Task: estimate the DD-PBE0 on HSE06 geometries result for an Al–Al defect pair (Al_In–Al_In) in bixbyite indium(III) oxide (charge +1, spin 1/2, on the In site with 6 O at a mean 2.18 Å and the In site with 6 O at a mean 2.19 Å, about C1 symmetry, nucleus: In with 6 O at 2.13 to 2.25 Å, 3.88 Å from the atom with the most spin).
Answer: quadrupolar coupling constant C_Q of ¹¹⁵In -94.3 MHz and Voronoi atomic spin population ρ 0.000 electrons